Computed values

Q: What does r2SCAN's bands fitted to HSE06's (with spin-orbit coupling) give for LaRuH₅ (space group Immm)?
A: The band gap used in the calculation (HSE06 with spin-orbit coupling) is 1.53 eV.

Task: estimate the HSE06 hybrid DFT result for lithium antimonide (space group Fm3̄m).
Answer: static dielectric constant 22.0

Task: estimate the r2SCAN meta-GGA result for Lu₂N (space group R3̄m) (remark: the magnetic order is undecided).
Answer: net magnetization 0.00 μB per atom

Task: estimate the r2SCAN+rVV10 result for RbNbOBr4 (space group C2).
Answer: density 4.33 g/cc, decomposition energy ΔE_d (compound minus competing phases) 2 meV/atom and E_coh 4.03 eV per atom

Task: estimate the DFT (PBE) result for Ca₂Pd (space group Fm3̄m).
Answer: net magnetization 0.00 μB per atom

Q: What does r2SCAN meta-GGA give for Tl₃NbTe₄ (space group I4̄3m)?
A: The net magnetization is 0.00 μB per atom.

Q: What does r2SCAN+rVV10, averaged at 300 K give for KMnP (space group P4/nmm)?
A: The direction-averaged hole mass is 0.77 m_e.

Q: What does r2SCAN, of the electrons alone give for KF₂ (space group C2/m)?
A: The birefringence is 0.572 and the refraction index is 1.590.

Q: What does r2SCAN meta-GGA give for YRh₂Si₂ (space group I4/mmm)?
A: The density is 7.18 g/cc, the decomposition energy ΔE_d (compound minus competing phases) is -103 meV/atom, the E_coh is 6.06 eV per atom and the total DOS at the Fermi energy is 0.45 per eV per atom.

Q: What does r2SCAN+U give for Mn2Ga2O7 (space group Fd-3m)?
A: The calculated band gap is 1.23 eV.

Task: estimate the DFT (PBEsol) result for ScTiB₂Cl₂ (space group P3m1).
Answer: atomic volume 14.6 Å³ per atom

Task: estimate the HSE06 hybrid DFT result for Zn₂(NO₃)Cl₃ (space group C2).
Answer: calculated band gap 5.45 eV